Crystal & Space group & System & Functional & Remark & Result \\
\hline
NaS & Pm-3m, no. 221 & - & revPBE & - & density of electronic states g(E) within roughly 0.2 eV on either side of the Fermi level 0.945 states/eV per atom; mean carrier speed at the Fermi energy 4.731 10⁵ m/s \\
Al3Ta2Sc2 & P6/mmm, no. 191 & - & GGA-PBEsol & - & density of electronic states g(E) within roughly 0.2 eV on either side of the Fermi level 0.584 states/eV per atom \\
TaRhCo2 & P4/mmm & +1.5% biaxial strain in the (100) plane & r²SCAN+rVV10 & - & density of electronic states g(E) within roughly 0.2 eV on either side of the Fermi level 0.670 states/eV per atom; mean carrier speed at the Fermi energy 3.409 10⁵ m/s \\
Al2Mo & Fm-3m, no. 225 & - & r2SCAN meta-GGA & - & density of electronic states g(E) within roughly 0.2 eV on either side of the Fermi level 0.537 states/eV per atom; mean carrier speed at the Fermi energy 5.685 10⁵ m/s; spin polarization ratio near the Fermi energy -23.78 %; largest on-site spin moment 1.673 Bohr magnetons \\
Al6CuRu2 & C2/m, no. 12 & strained +3% in shear between [010] and [100] & r2SCAN meta-GGA & - & density of electronic states g(E) within roughly 0.2 eV on either side of the Fermi level 0.188 states/eV per atom; strain-induced change in total energy 5.361 meV per atom; shear stress τ 4.178 GPa \\
Mo4IrPt2Ag & Pmm2 & +1.5% biaxial strain in the (001) plane, other dimensions held & r2SCAN meta-GGA & - & density of electronic states g(E) within roughly 0.2 eV on either side of the Fermi level 0.666 states/eV per atom; strain-induced change in total energy 13.55 meV per atom; average of the two in-plane principal stresses (tension taken as positive) 9.260 GPa \\
MoPt2-type Ni2V & - & +1.5% biaxial strain in (010), no Poisson relaxation & GGA-PBEsol & - & density of electronic states g(E) within roughly 0.2 eV on either side of the Fermi level 0.891 states/eV per atom; mean carrier speed at the Fermi energy 3.336 10⁵ m/s; strain-induced change in total energy 7.152 meV per atom; average of the two in-plane principal stresses (tension taken as positive) 6.765 GPa \\
Co2RhRu & Cmmm, no. 65 & (001) biaxial strain, ε = +1.6% & GGA-PBEsol & - & density of electronic states g(E) within roughly 0.2 eV on either side of the Fermi level 1.390 states/eV per atom; mean carrier speed at the Fermi energy 3.501 10⁵ m/s; spin polarization ratio near the Fermi energy -2.62 %; largest on-site spin moment 0.937 Bohr magnetons; strain-induced change in total energy 9.846 meV per atom; average of the two in-plane principal stresses (tension taken as positive) 8.304 GPa \\
NiCoV6 & Pm-3, no. 200 & +3% [001] uniaxial strain & GGA-PBEsol & - & density of electronic states g(E) within roughly 0.2 eV on either side of the Fermi level 1.066 states/eV per atom; strain-induced change in total energy 11.28 meV per atom; uniaxial normal stress (compression negative) 9.959 GPa \\
ZnGeN2 & P-6m2, no. 187 & under 1.5 GPa & PBE+D3(BJ) & doubtful & density of electronic states g(E) within roughly 0.2 eV on either side of the Fermi level 0.346 states/eV per atom \\
Au & - & - & GGA-PBEsol & - & density of electronic states g(E) within roughly 0.2 eV on either side of the Fermi level 0.284 states/eV per atom; mean carrier speed at the Fermi energy 13.35 10⁵ m/s \\
AgZrS2 & R3m & - & revPBE & - & density of electronic states g(E) within roughly 0.2 eV on either side of the Fermi level 0.436 states/eV per atom; mean carrier speed at the Fermi energy 4.444 10⁵ m/s \\
Hf3Te4 & R-3m, no. 166 & (0001) biaxial strain, ε = +1.5% & PBE+D3(BJ) & - & density of electronic states g(E) within roughly 0.2 eV on either side of the Fermi level 0.769 states/eV per atom; average of the two in-plane principal stresses (tension taken as positive) 1.434 GPa \\
RbYAl8 & C2/m & - & rev-vdW-DF2 & doubtful & density of electronic states g(E) within roughly 0.2 eV on either side of the Fermi level 0.264 states/eV per atom \\
SnPbPF & Amm2, no. 38 & under 2 GPa & r2SCAN meta-GGA & - & density of electronic states g(E) within roughly 0.2 eV on either side of the Fermi level 0.205 states/eV per atom; mean carrier speed at the Fermi energy 5.725 10⁵ m/s \\
ZrHf3CN3 & Pmm2, no. 25 & -3% biaxial strain in (001), no Poisson relaxation & GGA-PBE & - & density of electronic states g(E) within roughly 0.2 eV on either side of the Fermi level 0.264 states/eV per atom; strain-induced change in total energy 45.57 meV per atom; average of the two in-plane principal stresses (tension taken as positive) -21.83 GPa \\
WCuKN2 & P-4m2, no. 115 & - & LAK & - & density of electronic states g(E) within roughly 0.2 eV on either side of the Fermi level 0.535 states/eV per atom \\
Nb2TaC3 & I4/mmm, no. 139 & - & r2SCAN meta-GGA & - & density of electronic states g(E) within roughly 0.2 eV on either side of the Fermi level 0.285 states/eV per atom \\
Sn & Fm-3m, no. 225 & - & GGA-PBE & - & density of electronic states g(E) within roughly 0.2 eV on either side of the Fermi level 0.548 states/eV per atom; mean carrier speed at the Fermi energy 14.48 10⁵ m/s; direction-averaged ω_p 10.52 eV; direction-averaged resistivity scaling figure of merit (ρ_0λ) 6.736 10⁻¹⁶ Ω m²; relative energy ΔE (β-Sn structure = 0) 25.43 meV per atom \\
Rh3Ag3Sb2 & P4mm & - & GGA-PBEsol & - & density of electronic states g(E) within roughly 0.2 eV on either side of the Fermi level 0.574 states/eV per atom \\
TiCr4C5 & R-3m & - & MS2 & - & density of electronic states g(E) within roughly 0.2 eV on either side of the Fermi level 0.387 states/eV per atom; spin polarization ratio near the Fermi energy 47.05 %; largest on-site spin moment 2.012 Bohr magnetons \\
Ta2NbVC3 & R3m & at 10 GPa & LAK & - & density of electronic states g(E) within roughly 0.2 eV on either side of the Fermi level 0.384 states/eV per atom \\
V2O5 & I4/mmm, no. 139 & - & RPBE & - & density of electronic states g(E) within roughly 0.2 eV on either side of the Fermi level 0.290 states/eV per atom \\
Cr2SrBaO6 & Fm-3m, no. 225 & (001) biaxial strain, ε = +3% & vdW-DF2 & - & density of electronic states g(E) within roughly 0.2 eV on either side of the Fermi level 0.736 states/eV per atom; largest on-site spin moment 1.700 Bohr magnetons \\